DFT results

DFT-LDA run on polar orthorhombic (Pca21) HfO2 with Ti on 6.25% of the cation sites, ε_biax = +1%, (111) film, one Hf30Ti2O64 SQS, monodomain, axes: 1 long, 3 along P (P = 0 in fluorite) (remark: not checked against measurements) finished: d33,f (clamped film, out-of-plane) = -0.59 pm/V
hybrid DFT (HSE06) run on beta-Si3N4, S_N center, nitrogen site having 3 silicon neighbours, mean distance 1.74 Å, excess of spin-up over spin-down worth 1 μB at charge -2 and 0 μB at charge -3, charge -2 relaxed to a metastable form (remark: it has rearranged away from the named sites; one charge is never the lowest (negative U)) finished: mass-weighted lattice relaxation ΔQ between the -2 and -3 charge states = 4.19 amu^½ Å, peak atomic displacement for the -2/-3 charge-state pair = 0.57 Å
PBE0-D3(BJ) on r2SCAN+rVV10 geometries run on InGaZnO4 glass, reaction Zn-O + HF → Zn-F + H-O of one molecule with one Zn-O bond, at one 2 Å bond picked for a low transition state, with the attacked Zn bonded to 4 O, and the leaving O to 1 Ga, 2 Zn and 1 In at angles of 111°, 120° and 122° to the bond (remark: a learned potential made the glass) finished: calculated E_g (Γ point, unreacted cell without the molecule) = 3.24 eV
HSE06 on r2SCAN geometries run on amorphous 1:3:6 indium-gallium-zinc oxide, Ga atom (bonded to 4 O; 3.98 Å from the defect) at an O vacancy (charge 0; the missing O was bonded to 1 Ga and 3 Zn; nearest metals Zn at 2.1 Å, Zn at 2.1 Å, Zn at 2.5 Å, Ga at 2.6 Å and Ga at 3.1 Å) (remark: such values missed their lab check; a learned potential made the glass) finished: C_Q (e²qQ/h) of ⁷¹Ga = -15.4 MHz
DFT (r2SCAN) run on hexagonal Mo1 P1 [P-6m2, No. 187], freestanding [2-1-10]-oriented nanowire, 0.83 nm in diameter,, modeled as a periodic Mo6P6 cell of 12 atoms (remark: not checked against measurements; magnetic here, unlike the bulk, perhaps spuriously) finished: energy ΔE above the bulk crystalline phase (T = 0 K) = 1.051 eV per atom, surface excess energy based on nominal area at 0 K = 2.41 J/m²
DFT (r2SCAN) run on amorphous oxide of In and Zn in the atomic ratio 1:2, In atom (neighbours O at 2.11, 2.15, 2.16 and 2.17 Å; nearest metal Zn at 3.00 Å; 1.97 Å from the defect) with the most spin in its sphere at an O vacancy (charge +1; the missing O was bonded to 2 In and 2 Zn; nearest metals In at 2.0 Å, Zn at 2.3 Å, Zn at 2.5 Å, In at 2.7 Å and Zn at 3.2 Å) (remark: a learned potential made the glass; it may ionize in a larger cell; this form is never the stable one in HSE06) finished: s contribution to the local spin moment in the PAW sphere = 0.062 electrons, α minus β p-electron population in the atom's PAW sphere = 0.057 electrons, atomic d spin population ρ_d within the PAW radius = 0.013 electrons
HSE06 on r2SCAN geometries run on cubic Se1 Zn1 [F-43m, No. 216], slip by 1/2[1-10] on the (111) plane, shuffle set, n = 10×10²⁰ cm⁻³ (remark: not checked against measurements) finished: unstable stacking fault energy γ_usf with in-plane relaxation also allowed = 580 mJ/m²
rev-vdW-DF2 run on orthorhombic I3 O1 W1 [Pnnm, No. 58] (remark: open d shells are described poorly without a U) finished: V/N = 30.5 Å^3/atom
LAK on r2SCAN geometries run on amorphous oxide of In and Zn in the atomic ratio 2:1, O atom (neighbours In at 2.10 Å (which has 6 O), In at 2.10 Å (6 O), Zn at 2.14 Å (5 O), In at 2.18 Å (4 O); 2.84 Å from the defect) at an O vacancy holding one H (charge 0; as H on metal; the missing O was bonded to 2 In and 1 Zn; nearest metals In at 2.0 Å, In at 2.0 Å, Zn at 3.0 Å, Zn at 3.3 Å and In at 3.7 Å) (remark: not checked against measurements; a learned potential made the glass; it may ionize in a larger cell; this form is never the stable one in HSE06) finished: contact hyperfine parameter for O-17 = -77.0 MHz, ¹⁷O hyperfine tensor eigenvalue closest to zero = -64.0 MHz, oxygen-17 principal hyperfine parameter A of intermediate magnitude = -64.0 MHz, oxygen-17 principal hyperfine parameter A of largest magnitude = -103 MHz
PBEsol ΔSCF on r2SCAN geometries run on CuAu-type InGaAs2, Cu_Ga center, In and Ga in alternate (001) planes (the real alloy is mostly random), charge -2, atom: In with 4 As at 2.59 to 2.65 Å, 4.1 Å from the defect (remark: such values missed their lab check, which had only other elements; one k-point can split like atoms by about 0.3 eV) finished: In 3d BE shift vs. pristine crystal = -0.48 eV
PBE0-D3(BJ)//ωB97X-D3(BJ) run on gas-phase reaction HfI4 + SiH(OSiH3)3 → HfHI3 + SiI(OSiH3)3, second reactant: a molecular model of a hydride; surface modeled: silica (remark: not checked against measurements) finished: enthalpy of reaction at 298 K = 106.2 kJ/mol
DFT (r2SCAN) run on rearranged form of amorphous SiO2 with F, one impact of a neutral 25 eV Ar atom, incident along the normal, aimed at a point 0.1 Å from the middle of the widest gap between the top atoms, on a line that passes 1.84 Å from F 0.5 Å below the top and 1.56 Å from O 1.2 Å below the top, slab at 0 K, at the moment of the greatest force on the projectile (remark: not checked against measurements; one trajectory, not a mean; a learned potential made the glass) finished: E_pot relative to the resting slab plus the isolated projectile = 12.65 eV
rev-vdW-DF2 run on Sc single atom + V_S(top) + V_S(bottom), same column, in free-standing 1H-TaS2 monolayer, at the saddle point for penetration through the sheet finished: energy penalty for distorting the sheet = 3.03 eV
ωB97M-V/SMD//B3LYP-D4 with no outer waters run on [Ru(CH4N2O)(H2O)5]³⁺ in aqueous solution, octahedral, doublet, ligand bound by 1 carbonyl O; ligand, in any protonation state: urea finished: q_IAO(Ru) = 1.43 e, intrinsic atomic orbital charge on the urea ligand = 0.35 e, average net charge per water ligand from IAO population analysis = 0.24 e, q_IAO(most positive H) = 0.459 e, spin density condensed to the ruthenium atom = 0.91
hybrid DFT (HSE06) run on interstitial B in a stack of orthorhombic Hf0.5Zr0.5O2 between TiN(111) electrodes with 5.6 more O per nm², 1.6 Å from the electrode's outer plane at interface 1, 6.3×10¹³ per cm² (remark: one site in one model; the defect moves or rebonds away from this site; another form of the defect shifts it differently; run without spin; only its sign was checked against measurements) finished: ΔΦ_B,n (> 0 when the effective work function increases) = 0.15 eV
r2SCAN+rVV10 run on cluster of 4 Rh atoms on Ta(110), most stable horizontal arrangement finished: d_min(Rh-Rh) in the cluster = 2.83 Å, d_min to surface Ta = 2.46 Å, cluster charge by Bader (QTAIM) partitioning = -3.39 e, net Hirshfeld spin moment of the cluster = 0.0 Bohr magnetons, cluster/support interaction energy with the isolated cluster kept at its adsorbed geometry (positive for attraction) = 22.76 eV
r2SCAN + T-matrix and Boltzmann transport run on ZB InP, As_In center, q = +2, defect density 1×10²⁰ cm⁻³, RTA at 300 K, without phonon-carrier scattering (remark: this method missed its lab check on dopants that give free carriers; the defect's scattering is probably a little low) finished: frequency below which phonons contribute 50% of κ_L = 1.2 THz, phonon mean-free-path threshold below which 50% of heat conduction occurs = 670 nm
r2SCAN+rVV10 run on planar-constrained hexagonal h-AlN with 16.7% of the cations replaced by Zn and 16.7% by Zr, 0 GPa, Al32Zn8Zr8N48 quasirandom supercell, single configuration finished: effective coordination number of Al = 4.3, mean bond length around Al = 1.953 Å, effective coordination number of Zn = 4.4, mean bond length around Zn = 2.080 Å, effective coordination number of Zr = 4.7, mean bond length around Zr = 2.100 Å
harmonic transition-state theory on optB88-vdW//rev-vdW-DF2 run on dissociation of SiO* into O* and Si* on Si-terminated C54 TiSi2(111) (remark: the same calculation in rev-vdW-DF2 missed its lab check on barriers) finished: log10 k_f(200 °C) in s⁻¹ = 9.0, log10 k_f(300 °C) in s⁻¹ = 9.7, log10 k_f(400 °C) in s⁻¹ = 10.2, log10 of the reaction probability per incident gas molecule at 300 °C = 0.0
hybrid DFT (HSE06) run on monoclinic Al7 Ga1 N8 [Cm, No. 8], Fe_Al center, ordered compound, not a random alloy, Wyckoff site 2a, 4 × N at d_avg = 1.90 Å (remark: this method missed its lab check on levels) finished: spectral width of the emission at T = 300 K (h⁺ capture, initial q = -1) = 0.59 eV
HSE06 ΔSCF on r2SCAN+rVV10 geometries run on hydroxylated (-111) surface of monoclinic HfO2 with 2.3 terminal and 2.3 bridging OH groups per nm², surface O atom (bonded to 3 Hf, and to Hf of the adsorbate; 1.3 Å below the adsorbate-free surface's top heavy atom) beside the adsorbed product of the step O-Hf(OMe)3* + H2O → O-Hf(OH)(OMe)2* + MeOH (earlier: Hf(OMe)4 monomer binds at O-H and loses OMe as MeOH), adsorbate coverage of 0.76 per nm² (remark: its lab check passed, but had no case like this; the product may have lower forms) finished: BE(O 1s) relative to E_vac of the surface prior to adsorption (single-line experimental calibration) = 535.36 eV, E_B(O 1s) − E_B(substrate O 1s) = 0.17 eV
r2SCAN ΔSCF on r2SCAN+rVV10 geometries run on gaseous chlorodimethylindium (InMe2Cl), C atom (bonded to 3 H and In; one of 2 alike), free molecule (remark: its lab check passed, but lacked some of these elements) finished: C 1s BE (vs. E_vac, one-point calibration to experiment) = 290.08 eV, XPS chemical shift of C 1s vs. C bonded to 4 H in CH4(g) = -0.76 eV, initial-state C 1s chemical shift referenced to C bonded to 4 H atoms in the free CH4 molecule = 0.63 eV, final-state relaxation contribution to the C 1s chemical shift from carbon bonded to 4 hydrogen atoms in the free CH4 molecule = -1.39 eV
scalar-relativistic r2SCAN run on isolated system of one neutral chlorine atom and one neutral copper atom, lowest electronic state found, relative to the separated-atom limit (remark: not checked against measurements) finished: interaction energy at a separation of 1.8 Å = -3.311 eV
DD-r2SCAN run on diamond cubic Si [Fd-3m], interstitial Be, in its lowest form at each charge finished: lowest eigenvalue of the elastic dipole tensor in charge state +1, with the Fermi level at the VBM (positive for lattice expansion) = 0.1 eV, P_2 (principal elastic dipole components ordered P_1 ≤ P_2 ≤ P_3, positive = expansive), q = +1, E_F = E_VBM = 0.1 eV, maximum principal elastic dipole, charge +1, E_F − E_VBM = 0 (positive for expansion) = 8.8 eV
LAK on r2SCAN geometries run on amorphous 5:1:6 indium-gallium-zinc oxide, O vacancy holding one H (charge 0; as H on metal; the missing O was bonded to 3 In and 1 Zn; nearest metals Zn at 1.9 Å, In at 2.5 Å, Zn at 2.6 Å, In at 2.6 Å and In at 2.8 Å) (remark: not checked against measurements; a learned potential made the glass; the structure isn't a minimum in HSE06; it may ionize in a larger cell; this form is never the stable one in HSE06) finished: RMS field spread σ_B of the whole In, Ga and H EPR hyperfine pattern about its center of gravity = 322.5 mT, RMS field spread σ_B of the whole In, Ga and H EPR hyperfine pattern about its center of gravity (largest single-nucleus contribution excluded) = 34.1 mT, spin-density participation ratio normalised to a cell of about 160 atoms = 0.079
scalar-relativistic r2SCAN run on isolated system of one neutral neon atom and one neutral manganese atom, sign convention: + for a positive Mn end, state: lowest found finished: net electric dipole at a pair distance of 2.6 Å = -1.01 D, net electric dipole at a pair distance of 2.8 Å = -0.74 D, net electric dipole at a pair distance of 3 Å = -0.51 D, net electric dipole at a pair distance of 3.25 Å = -0.30 D
DFT (r2SCAN) run on amorphous 4:2:3 indium-gallium-zinc oxide, O atom (bonded to 1 In, 1 Ga and 1 Zn; 3.11 Å from the defect) at an O vacancy (charge 0; the missing O was bonded to 2 In and 2 Ga; nearest metals Ga at 1.5 Å, Ga at 1.9 Å, In at 2.4 Å, In at 2.5 Å and Zn at 3.5 Å) (remark: not checked against measurements; a learned potential made the glass; it may ionize in a larger cell; with the core hole its sign may differ) finished: initial-state O 1s core-level binding energy shift relative to the O average in the defect-free film = -0.23 eV, initial-state chemical shift of the O 1s XPS binding energy from the same atom's defect-free value = 0.06 eV
LAK + Landauer transport run on hcp Ru(0001) / Pnma Ru2Si(010) junction, stacking from bottom to top, 12:2 coincidence cell, strain ≤ 2.6%, close-packed rows rotated by 5° from one crystal to the next (remark: the same calculation in r2SCAN missed its lab check on sharp joins of pure metals; an idealized interface) finished: Sharvin-corrected specific resistance = 1.14 fΩ m², R̄ (incident from bottom Ru) = 70.8 %, average reflection probability of electrons arriving from the overlying Ru2Si = 40.9 %, Landauer conductance divided by cross-sectional area = 0.4896 ×10¹⁵ S/m²
DFT (r2SCAN) run on S_Al at the (211) twin boundary in θ-CuAl2, substituted for the most compressed Al atom, one solute atom per 0.74 nm² of grain boundary (remark: not checked against measurements) finished: energy change on moving the solute from a substitutional site in bulk CuAl2 to the segregation site = -0.02 eV
rev-vdW-DF2 run on the reaction RhCl(CO)2* → Rh(CO)2* + Cl* on Si-terminated MnP-type RhSi(011) (axes b < a < c) (remark: this method puts whole depositions too far uphill) finished: reaction energy relative to isolated adsorbed species, without coadsorbate interactions = -0.63 eV
harmonic transition-state theory on RPBE//rev-vdW-DF2 run on formation of cyclo[C(O)CCHCHCCHCHCH2]* and H* from cyclo[C(O)CCHCH2CCHCHCH2]* on the Rh(211) facet finished: log10 k_f(200 °C) in s⁻¹ = 6.0, log10 k_f(300 °C) in s⁻¹ = 7.2, log10 k_f(400 °C) in s⁻¹ = 8.0, common logarithm of the rate constant of the back reaction in s⁻¹ per site, at 300 °C and unit coverages = 4.2
transition-state theory on optB88-vdW//r2SCAN+rVV10 run on bare (111) face of copper, reaction [C4H9S]* + AlMe2(OiPr) → Me* + [C4H9S]AlMe(OiPr) (AlMe2(OiPr) = isopropoxodimethylaluminium) at a full inhibitor layer of butanethiol (bound by BuSH → C4H9S* + ½ H2; 6.1 per nm²), less one molecule per cell,, 1.48 nm² slab cell, gas phase at 10 Pa (remark: not checked against measurements; an unconfirmed saddle; with estimated vibrations) finished: Arrhenius activation energy E_a with the adsorbed state as initial state, T = 250 °C = 1.03 eV, log10(k/s⁻¹) from the adsorbed state at 250 °C = 3.1, log10 k_r (reverse reaction, k_r in s⁻¹) at 250 °C = 11.1, log10 of the reaction probability per surface collision at 250 °C = -9.2